First-principles data

TiMo2Ge2 (space group P4/mbm); r2SCAN meta-GGA; density of states N(E) averaged over approximately EF ± 0.2 eV: 0.703 states/eV per atom
ZrTi5AlP2 (space group Amm2); r2SCAN-L; calculated E_gap: 0.00 eV
rock-salt CdTe (space group Fm-3m); MS-B86bl; density of states N(E) averaged over approximately EF ± 0.2 eV: 0.463 states/eV per atom; avg. Fermi velocity vF: 5.602 10⁵ m/s
AuCu I, -1.5% (100) biaxial strain; HSE06 hybrid DFT; calculated E_gap: 0.00 eV
BaF2 (space group P63/mmc), at 8 GPa; HSE06 hybrid DFT; effective mass of electrons: 0.55 m_0
C10H8N2S2 (space group P21/c), at 3 GPa; r2SCAN+rVV10 (remark: doubtful); hole effective mass (harmonic mean over directions): 1.246 m_0
cesium uranate (Cs2UO4) (space group I4/mmm), +0.75% (001) biaxial strain; TASK; calculated E_gap: 2.26 eV
CdZnSiO4 (space group P2/m); r2SCAN meta-GGA; average volume per atom: 10.0 Å3/atom